When tetragonal KFeZnAs2 in No. 119 is calculated with DFT-r2SCAN, the hole effective mass in the heaviest direction is 0.57 m₀, the energy separation between the highest and second-highest valence bands at the VBM k-point is 1.13 eV, the smallest splitting between the lowest and next conduction bands near the conduction band minimum is 0.19 eV and the smallest separation ΔE_min to the next band for near-edge hole states is 0.97 eV.

When stibiotantalite (TaSbO4) is calculated with DFT-r2SCAN, the hole effective mass in the heaviest direction is 4.31 m₀, the energy separation between the highest and second-highest valence bands at the VBM k-point is 0.28 eV, the smallest splitting between the lowest and next conduction bands near the conduction band minimum is 0.00 eV, the smallest separation ΔE_min to the next band for near-edge hole states is 0.00 eV, the energy separation between the CBM and the opposite-spin conduction band edge is 0.00 eV and the absolute VBM offset between spin channels is 0.00 eV.

When SmMnSbO in P4/nmm is calculated with DFT-r2SCAN, the hole effective mass in the heaviest direction is 14.5 m₀, the energy separation between the highest and second-highest valence bands at the VBM k-point is 0.00 eV, the smallest splitting between the lowest and next conduction bands near the conduction band minimum is 0.00 eV, the smallest separation ΔE_min to the next band for near-edge hole states is 0.00 eV, the energy separation between the CBM and the opposite-spin conduction band edge is 0.00 eV and the absolute VBM offset between spin channels is 0.00 eV.

We ran DFT-r2SCAN on monoclinic NbS2Cl2 in No. 12 and found that its hole effective mass in the heaviest direction is 13.38 m₀, its energy separation between the highest and second-highest valence bands at the VBM k-point is 1.12 eV, its smallest splitting between the lowest and next conduction bands near the conduction band minimum is 0.42 eV, its smallest separation ΔE_min to the next band for near-edge hole states is 0.83 eV, its energy separation between the CBM and the opposite-spin conduction band edge is 0.00 eV and its absolute VBM offset between spin channels is 0.00 eV.